Simulation summary

At the r2SCAN + Boltzmann transport with electron-phonon scattering level, Hf2Al in No. 140 (remark: this method missed its lab check) shows a ρ_ph along the a axis at 295 K of 64.6 μΩ·cm, a c-axis phonon-limited resistivity at 295 K of 29.4 μΩ·cm, a phonon-limited electrical resistivity at 295 K from the direction-averaged conductivity of 46.2 μΩ·cm and an electron mean free path at 295 K, ρλ/ρ_ph of 2.88 nm.

At the PBEsol + Boltzmann transport with electron-phonon scattering level, hexagonal magnesium diboride (remark: the same calculation in r2SCAN missed its lab check; the phonons aren't converged) shows a ρ_ph along the a axis at 295 K of 5.75 μΩ·cm, a c-axis phonon-limited resistivity at 295 K of 5.35 μΩ·cm, a phonon-limited electrical resistivity at 295 K from the direction-averaged conductivity of 5.61 μΩ·cm and an electron mean free path at 295 K, ρλ/ρ_ph of 16.2 nm.

At the PBEsol + Boltzmann transport with electron-phonon scattering level, B2 PdCu in No. 221 (remark: the same calculation in r2SCAN missed its lab check) shows an intrinsic (phonon-limited) resistivity ρ at 295 K of 4.39 μΩ·cm and an electron mean free path at 295 K, ρλ/ρ_ph of 19.6 nm.

According to PBEsol + Boltzmann transport, TiSi2-type titanium digermanide (a < b < c) (remark: the same calculation in r2SCAN missed its lab check) has a ρ_ph along the a axis at 295 K of 12.2 μΩ·cm, a ρ_ph along the b axis at 295 K of 14.3 μΩ·cm, a c-axis phonon-limited resistivity at 295 K of 12.9 μΩ·cm and a direction-averaged phonon-limited resistivity at 295 K of 13.1 μΩ·cm.

According to r2SCAN + Boltzmann transport with electron-phonon scattering, L10 PtCd (remark: this method missed its lab check) has a ρ_ph along the a axis at 295 K of 4.47 μΩ·cm, a c-axis phonon-limited resistivity at 295 K of 2.67 μΩ·cm, a phonon-limited electrical resistivity at 295 K from the direction-averaged conductivity of 3.65 μΩ·cm and an electron mean free path at 295 K, ρλ/ρ_ph of 30.5 nm.

According to PBEsol + Boltzmann transport with electron-phonon scattering, SrSn in No. 63 (lattice parameters ordered b > a > c) (remark: the same calculation in r2SCAN missed its lab check) has a ρ_ph along the a axis at 295 K of 39.4 μΩ·cm, a ρ_ph along the b axis at 295 K of 82.8 μΩ·cm, a c-axis phonon-limited resistivity at 295 K of 28.0 μΩ·cm, a phonon-limited electrical resistivity at 295 K from the direction-averaged conductivity of 41.0 μΩ·cm and an electron mean free path at 295 K, ρλ/ρ_ph of 7.63 nm.

According to r2SCAN + Boltzmann transport, NiAs-type PtPb (remark: this method missed its lab check) has a ρ_ph along the a axis at 295 K of 13.6 μΩ·cm, a c-axis phonon-limited resistivity at 295 K of 28.2 μΩ·cm and a direction-averaged phonon-limited resistivity at 295 K of 16.4 μΩ·cm.

At the r2SCAN + spin-orbit coupling + Boltzmann transport level, Li2AgSn in No. 216 (remark: the same calculation in r2SCAN missed its lab check) shows an intrinsic (phonon-limited) resistivity ρ at 295 K of 9.43 μΩ·cm, an intrinsic (phonon-limited) resistivity ρ at 373 K of 12.2 μΩ·cm and an intrinsic (phonon-limited) resistivity ρ at 673 K of 22.6 μΩ·cm.